| Crystal | System | Functional | Remark | In 3d5/2 core-level shift with respect to the substrate line [eV] | Initial-state contribution to the substrate-referenced indium 3d5/2 binding-energy shift [eV] | Final-state contribution to the In 3d5/2 core-level shift relative to the substrate peak [eV] |
|---|---|---|---|---|---|---|
| hydroxylated bixbyite In2O3(111), with 3.4 bridging OH per nm² | surface In atom (bonded to 5 O, and to O of the adsorbate; 1.4 Å below the adsorbate-free surface's top heavy atom; one of 2 alike) beside the adsorbed product of the step OH* + HCOOH → O2CH* + H2O, coverage 0.56 per nm² | r²SCAN ΔSCF on r²SCAN+rVV10 geometries | the product may have lower forms | 0.15 | 0.01 | 0.14 |